Formula	Symmetry	System	Functional	Theoretical widest DOS gap near the Fermi level E_F [eV]	Theoretical energy separation between the highest filled and lowest empty states [eV]	experiment
Sr₂ZnN₂	No. 139	yttrium atom occupying a strontium lattice site (YSr), site fraction 1/10	r2SCAN	0.798	0.000	-
CdZrCSe	No. 156	hafnium atom occupying a zirconium lattice site (HfZr), site fraction 1/9	PBE	0.917	0.917	-
h-MgO	P63/mmc	neutral Mg interstitial, 32-atom cell	PBE+D3(BJ)	3.046	0.000	undoped MgO (Fm-3m): band gap 7.77 eV
H4AsF	P63mc	-	PBE	4.929	4.929	-
ordered Sn₀.₅Ge₀.₅C	No. 156	-	HSEsol	2.248	2.248	-
rhombohedral BaTiO₃	No. 160	(0001) biaxial strain, ε_∥ = -1%	optB88-vdW	2.547	2.547	unstrained BaTiO3 (perovskite, P4mm): band gap 3.3 eV (approximate)
La₂ScAlO₆	No. 148	-	PBEsol	4.390	4.390	-
HfC	P63mc	-	B3LYP	2.046	2.046	-
InAlPAs	P3m1	Ge substituting for P, 1 in 9	PBE	0.636	0.000	-
Sn3GeSi2N8	Pm	-	MS2	1.456	1.456	-
YInAlGaO6	R3	-	HSEsol	4.410	4.410	-
rutile ZnF₂	-	-	r2SCAN	4.278	4.278	band gap 7.0 eV